{"formula": "tetragonal LiGaSi2N4", "sg": "I-42m", "xc": "HSE06", "computed direct gap E_g^dir [eV]": 5.04}
{"formula": "trigonal calcium cobalt aluminum silicide Ca4Co2Al4Si9(01-12) slab", "sg": "P-3m1", "case": "spin-restricted", "xc": "r2SCAN", "surface energy γ [J/m²]": 1.15}
{"formula": "H3CO–Si(O)(O)–Si–OH surface dimer", "xc": "PBE", "combined strain and steric hindrance energy [eV per dimer]": 0.77}
{"formula": "ZnSnF6", "sg": "R-3", "xc": "r2SCAN", "computed direct gap E_g^dir [eV]": 4.65}